BaAl3Ge3 (Pm-3n, cubic); r2SCAN meta-GGA; interband ε2 (3 eV): 24; interband ε2 (5 eV): 6.8
RhIr3Al4 (I4/mmm, tetragonal); r2SCAN meta-GGA; interband ε2 (3 eV): 12; interband ε2 (5 eV): 7.2
Ni2SnAs (Pmmn, orthorhombic); r2SCAN meta-GGA; interband ε2 (0.5 eV): 61; interband ε2 (0.75 eV): 30; interband ε2 (1 eV): 21; interband ε2 (1.25 eV): 19; interband ε2 (1.5 eV): 19; interband ε2 (2 eV): 16
LaCu4Si2 (Cmmm, orthorhombic); r2SCAN meta-GGA; interband ε2 (0.5 eV): 34; interband ε2 (0.75 eV): 23; interband ε2 (1 eV): 21; interband ε2 (1.25 eV): 18; interband ε2 (1.5 eV): 13; interband ε2 (2 eV): 14
Ga2Sn2Bi (P4/mbm, tetragonal); r2SCAN+rVV10; interband ε2 (3 eV): 9.5; interband ε2 (5 eV): 2.1
Ba2Pt4AgGe3 (P-4m2, tetragonal); r2SCAN meta-GGA; interband ε2 (0.5 eV): 69; interband ε2 (0.75 eV): 38; interband ε2 (1 eV): 25; interband ε2 (1.25 eV): 16; interband ε2 (1.5 eV): 16; interband ε2 (2 eV): 12
In4Ge (C2/m); r2SCAN meta-GGA; interband ε2 (3 eV): 8.2; interband ε2 (5 eV): 1.3
La3In4Al2 (C2/m, monoclinic); r2SCAN meta-GGA; interband ε2 (0.5 eV): 55; interband ε2 (0.75 eV): 36; interband ε2 (1 eV): 27; interband ε2 (1.25 eV): 27; interband ε2 (1.5 eV): 29; interband ε2 (2 eV): 22
La4Ni3Ag (Pmm2, orthorhombic); r2SCAN meta-GGA; interband ε2 (3 eV): 13; interband ε2 (5 eV): 5.1
MoRh5Zn4 (P4/mmm, tetragonal); r2SCAN meta-GGA; interband ε2 (0.5 eV): 78; interband ε2 (0.75 eV): 41; interband ε2 (1 eV): 27; interband ε2 (1.25 eV): 20; interband ε2 (1.5 eV): 22; interband ε2 (2 eV): 20
Y6Mg23Zn (Fm-3m, cubic); r2SCAN meta-GGA; interband ε2 (0.5 eV): 103; interband ε2 (0.75 eV): 67; interband ε2 (1 eV): 48; interband ε2 (1.25 eV): 37; interband ε2 (1.5 eV): 23; interband ε2 (2 eV): 20
α-MgPd3 (I4/mmm, tetragonal); r2SCAN meta-GGA; interband ε2 (3 eV): 10; interband ε2 (5 eV): 4.8
Y3AuAl2 (P4/mmm); r2SCAN meta-GGA; interband ε2 (3 eV): 13; interband ε2 (5 eV): 5.4
BaNiPdSb2 (I-4m2, tetragonal); r2SCAN meta-GGA; interband ε2 (0.5 eV): 25; interband ε2 (0.75 eV): 13; interband ε2 (1 eV): 13; interband ε2 (1.25 eV): 19; interband ε2 (1.5 eV): 17; interband ε2 (2 eV): 10
Zr5Ni (Cm); r2SCAN meta-GGA; interband ε2 (0.5 eV): 107; interband ε2 (0.75 eV): 64; interband ε2 (1 eV): 53; interband ε2 (1.25 eV): 41; interband ε2 (1.5 eV): 31; interband ε2 (2 eV): 23
HfZr5 (P6/mmm); r2SCAN meta-GGA; interband ε2 (0.5 eV): 62; interband ε2 (0.75 eV): 48; interband ε2 (1 eV): 36; interband ε2 (1.25 eV): 34; interband ε2 (1.5 eV): 27; interband ε2 (2 eV): 23
LaMgPt2Ge2 (P-3m1); r2SCAN meta-GGA; interband ε2 (3 eV): 9.2; interband ε2 (5 eV): 9.1
HfWB2 (Amm2, orthorhombic); r2SCAN meta-GGA; interband ε2 (3 eV): 13; interband ε2 (5 eV): 14
Ba3Au4Zn7 (C2/m); r2SCAN meta-GGA; interband ε2 (0.5 eV): 75; interband ε2 (0.75 eV): 54; interband ε2 (1 eV): 39; interband ε2 (1.25 eV): 28; interband ε2 (1.5 eV): 24; interband ε2 (2 eV): 15
BaAu6Si (R-3m, rhombohedral); r2SCAN meta-GGA; interband ε2 (3 eV): 11; interband ε2 (5 eV): 5.3
Sr2CuAu4Ga3 (P-4m2, tetragonal); r2SCAN meta-GGA; interband ε2 (0.5 eV): 60; interband ε2 (0.75 eV): 34; interband ε2 (1 eV): 31; interband ε2 (1.25 eV): 26; interband ε2 (1.5 eV): 25; interband ε2 (2 eV): 15
Ni2ZnGa (P4/mmm, tetragonal); r2SCAN meta-GGA; interband ε2 (3 eV): 5.9; interband ε2 (5 eV): 9.1
CrGaAl (P42/mmc, tetragonal); r2SCAN meta-GGA; interband ε2 (3 eV): 21; interband ε2 (5 eV): 11
CaZn2 (P63/mmc, hexagonal); r2SCAN meta-GGA; interband ε2 (3 eV): 5.2; interband ε2 (5 eV): 5.9
Ca2RuZnN (P4/mmm, tetragonal); r2SCAN meta-GGA; interband ε2 (3 eV): 5.5; interband ε2 (5 eV): 4.4
TiGeAs (P4/nmm, tetragonal); r2SCAN meta-GGA; interband ε2 (0.5 eV): 20; interband ε2 (0.75 eV): 20; interband ε2 (1 eV): 17; interband ε2 (1.25 eV): 15; interband ε2 (1.5 eV): 13; interband ε2 (2 eV): 19
CuAgAu4Zn2 (R-3m); r2SCAN meta-GGA; interband ε2 (0.5 eV): 114; interband ε2 (0.75 eV): 35; interband ε2 (1 eV): 11; interband ε2 (1.25 eV): 4.8; interband ε2 (1.5 eV): 2.6; interband ε2 (2 eV): 1.6
MgPtAgZn (F-43m, cubic); r2SCAN meta-GGA; interband ε2 (3 eV): 6.8; interband ε2 (5 eV): 3.8
Sr4Mg3Al5 (P63/mmc, hexagonal); r2SCAN meta-GGA; interband ε2 (0.5 eV): 63; interband ε2 (0.75 eV): 49; interband ε2 (1 eV): 47; interband ε2 (1.25 eV): 39; interband ε2 (1.5 eV): 30; interband ε2 (2 eV): 20
La2MgAl3 (R-3m, rhombohedral); r2SCAN meta-GGA; interband ε2 (3 eV): 12; interband ε2 (5 eV): 6.5
Pt2MnAl (P4/mmm, tetragonal); r2SCAN meta-GGA; interband ε2 (0.5 eV): 39; interband ε2 (0.75 eV): 37; interband ε2 (1 eV): 35; interband ε2 (1.25 eV): 27; interband ε2 (1.5 eV): 19; interband ε2 (2 eV): 16
Ti3CrCo2 (P4/mmm, tetragonal); r2SCAN meta-GGA; interband ε2 (3 eV): 28; interband ε2 (5 eV): 8.7